{"formula": "RhCu₂Al", "sg": "F4̄3m, #216", "xc": "PBEsol", "DOS within ~0.2 eV of E_F [states/eV per atom]": 0.427, "average Fermi velocity [10⁵ m/s]": 6.523, "C11 [GPa]": 175.1, "C12 [GPa]": 185.5, "C44 [GPa]": 110.1}
{"formula": "TaAlCu₄", "sg": "F4̄3m, #216", "xc": "SevenNet-l3i5 (machine-learned potential)", "wavenumber of the lowest-lying optical phonon at the Brillouin zone centre (negative if imaginary) [1/cm]": 40.58}